Formula; Space group; System; Method; Result; lab value
Ti2Nb2N3; C2/m; -; DFT-PBEsol; "lowest ω_opt(Γ) (< 0 if imaginary) 167.5 cm⁻¹; dimensionless electron–phonon coupling λel-ph 0.708; mean free path le of conduction electrons at 300 K 3.191 nm"; -
Sn5GeSi3C; Cm; -4.5% biaxial strain in the (001) plane, other dimensions held; DFT (LDA); "D(E) averaged from about 0.2 eV below to about 0.2 eV above EF 0.063 states/eV per atom; E_strain 55.97 meV/atom; mean in-plane stress (negative in compression) -9.228 GPa"; -
SnPbCd2SeTe3; Pm; -; DFT-HSE06; theoretical minimum direct energy gap 1.228 eV; -
AgIn2BiS2; I-4m2; -; DFT (LDA); "elastic tensor component C33 60.69 GPa; elastic tensor component C44 10.75 GPa; Hill-averaged Poisson ratio 0.407; isotropic aggregate VP 3.429 km/s; vt (polycrystal) 1.359 km/s; Debye characteristic temperature from elastic data 151.9 K"; -
BaMgAg2Zn; Imm2; -; DFT-HSE06; theoretical electronic band gap 0.00 eV; -
Ta2Pd; P4/nmm; -; PET-OMAD-S (machine-learned potential); B0 195 GPa; -
zinc-blende InSb; F-43m; +1% uniaxial strain along [110]; DFT-r2SCAN; "lowest ω_opt(Γ) (< 0 if imaginary) 172.1 cm⁻¹; orientation-averaged phonon thermal conductivity at 300 K 15.86 W/(m K); mean κ_lat of the monoisotopic crystal at T = 300 K 15.97 W/(m K)"; InSb (F-43m): thermal conductivity 18 W/(m K) (1e+17 carriers per cm³, 273 K, n-type)
ZrTiNSe; R3m; on the lattice of ZrTiCSe; DFT-PBEsol; "D(E) averaged from about 0.2 eV below to about 0.2 eV above EF 0.586 states/eV per atom; avg. Fermi velocity vF 3.920 10⁵ m/s; direction-averaged ωp 4.337 eV; basal-plane Drude plasma energy ħω_p 4.443 eV; ħω_p,c 4.117 eV; mean ρ0 × λ over crystal directions 12.03 10⁻¹⁶ Ω m²"; -